Computed values

crystal  symmetry  case  theory  E_g (r2SCAN starting point of G0W0) [eV]
Ag2Cs4PS8V  P1, No. 1  start: r²SCAN  derived from DFT (r2SCAN)  1.36
CsTaS4  Cm  start: r²SCAN  derived from DFT (r2SCAN)  1.57
Ca2FeO6Sb  P2_1/c, No. 14  -  DFT (r2SCAN)  1.70
Fe2O4Pb  P1, No. 1  start: r²SCAN  DFT (r2SCAN)  2.48
F22H6NRbSi2Sr  P1, No. 1  -  derived from DFT (r2SCAN)  4.62
O7Sc2Ti2  C2/m, No. 12  -  derived from DFT (r2SCAN)  4.26
Li5Cd4Al2VS12  Pm  -  derived from DFT (r2SCAN)  1.30
Li2CuO2  Immm  start: r²SCAN  DFT (r2SCAN)  1.31